When Mn at the coincidence interface of Rh(111) with cubic (3C) SiC(111) terminated by Si (1 solute per 0.75 nm², 4:3 surface unit cell match, twist angle 30°, SiC strain 0.7% and 0.7%) is calculated with DFT-r2SCAN (remark: this method missed its lab check; an idealized interface, with no sites tried inside the SiC; the conductor would break within itself first), the Rice-Wang change in work of separation per solute atom, solute on the Rh fracture surface (negative if embrittling) is -0.13 eV and the ΔW$_{sep}$ (solute on the Rh fracture surface) is -0.03 J/m².
We ran HSE06 on r2SCAN geometries on an O atom (bonded to 1 In and 3 Zn; 3.35 Å from the defect) at an O vacancy (charge +2; the missing O was bonded to 4 Zn; nearest metals Zn at 2.1 Å, Zn at 2.5 Å, Zn at 2.6 Å, Zn at 2.7 Å and Zn at 3.7 Å) in amorphous In-Zn oxide (In:Zn = 1:5) (remark: such values missed their lab check; a learned potential made the glass; includes a lasting rearrangement of the glass) and found that its C_Q(¹⁷O) is -1.68 MHz.
We ran PBEsol on r2SCAN+rVV10 geometries on a shorted metal/AlN/metal structure ((0001)-oriented wurtzite film, Re(0001) electrodes) (8 cation planes thick, hcp Re strained to fit the film, abrupt single-domain model) (remark: the same calculation in r2SCAN+rVV10 missed its lab check; includes any change in the interface's bonding) and found that its Φ$_n$(P away from electrode) − Φ$_n$(P toward electrode) is -0.26 eV.
When an O atom (in C5MoO5; bonded to C; 5.4 Å above the adsorbate-free surface's top heavy atom) of the adsorbed product of the step Mo(CO)6 → Mo(CO)5* + CO on β-Si$_3$N$_4$(0001) (6.0 NH$_2$/nm², 6.0 NH/nm²) (0.67 nm⁻² coverage) is calculated with HSE06 ΔSCF on r2SCAN+rVV10 geometries (remark: its lab check passed, but had no case like this; the product may have lower forms), the BE(O 1s) relative to E$_{vac}$ of the surface prior to adsorption (single-line experimental calibration) is 536.61 eV.